Simulation summary

Q: What does r2SCAN meta-GGA give for SrIr3Sn2 in P6/mmm, No. 191?
A: The reflectivity (450 nm) is 45 %, the reflectivity (550 nm) is 62 %, the reflectivity (633 nm) is 61 % and the reflectivity (650 nm) is 59 %.

Task: estimate the r2SCAN meta-GGA result for Y3Rh3Ga8 in Immm, No. 71.
Answer: reflectivity (450 nm) 52 %, reflectivity (550 nm) 51 %, reflectivity (633 nm) 53 % and reflectivity (650 nm) 53 %

Task: estimate the r2SCAN meta-GGA result for LaScNi2Ge2 in P-3m1, No. 164.
Answer: reflectivity (450 nm) 44 %, reflectivity (550 nm) 41 %, reflectivity (633 nm) 43 % and reflectivity (650 nm) 44 %

Task: estimate the r2SCAN meta-GGA result for Sr2NiRhGa4 in Amm2.
Answer: reflectivity (450 nm) 37 %, reflectivity (550 nm) 50 %, reflectivity (633 nm) 60 % and reflectivity (650 nm) 62 %

Q: What does r2SCAN meta-GGA give for Fe2NiSi in I4/mmm, No. 139?
A: The reflectivity (450 nm) is 51 %, the reflectivity (550 nm) is 58 %, the reflectivity (633 nm) is 61 % and the reflectivity (650 nm) is 61 %.

Task: estimate the r2SCAN meta-GGA result for RhSb in Pnma, No. 62.
Answer: reflectivity (450 nm) 44 %, reflectivity (550 nm) 51 %, reflectivity (633 nm) 52 % and reflectivity (650 nm) 52 %

Q: What does r2SCAN meta-GGA give for CaCuZn2 in Cmcm, No. 63?
A: The reflectivity (450 nm) is 47 %, the reflectivity (550 nm) is 62 %, the reflectivity (633 nm) is 70 % and the reflectivity (650 nm) is 72 %.

Task: estimate the r2SCAN meta-GGA result for FeRuIrSi in F-43m.
Answer: reflectivity (450 nm) 53 %, reflectivity (550 nm) 54 %, reflectivity (633 nm) 51 % and reflectivity (650 nm) 50 %